{"compound": "reaction Rh(MeCp)(chd)* → Rh(MeCp)* + chd* on Rh(211) precovered with 11.2 H per nm²", "system": "1.78 nm² cell, chd: 1,3-cyclohexadiene", "method": "harmonic transition-state theory on r2SCAN+rVV10//rev-vdW-DF2", "remark": "the same calculation in rev-vdW-DF2 missed its lab check on clean surfaces' barriers; an adsorbate's ring lies on the surface, and has nearly left its metal; DFT didn't follow the whole path; an earlier saddle may be higher; the slab's lower magnetic state isn't used; may be too fast, as any rise to the separated fragments isn't counted", "log10 of the forward rate constant in s⁻¹ (200 °C)": 3.4, "log10 of the forward rate constant in s⁻¹ (300 °C)": 4.9, "log10 of the forward rate constant in s⁻¹ (400 °C)": 6.1}
{"compound": "reaction MoHCp2* → MoH(Cp)* + (Cp)* on Mo(321)", "method": "harmonic transition-state theory on RPBE//rev-vdW-DF2", "remark": "an adsorbate's ring lies on the surface, and has nearly left its metal", "log10 of the forward rate constant in s⁻¹ (200 °C)": 11.1, "log10 of the forward rate constant in s⁻¹ (300 °C)": 11.4, "log10 of the forward rate constant in s⁻¹ (400 °C)": 11.7}
{"compound": "SiH₂(a) → SiH(a) + H(a) on the Ir(100) facet", "method": "harmonic transition-state theory on optB88-vdW//rev-vdW-DF2", "remark": "the same calculation in rev-vdW-DF2 missed its lab check on barriers; no saddle was found on the path", "log10 of the forward rate constant in s⁻¹ (200 °C)": 13.0, "log10 of the forward rate constant in s⁻¹ (300 °C)": 13.1, "log10 of the forward rate constant in s⁻¹ (400 °C)": 13.1, "log10 of the backward rate constant in s⁻¹ (300 °C, per site at unit coverages)": -0.4}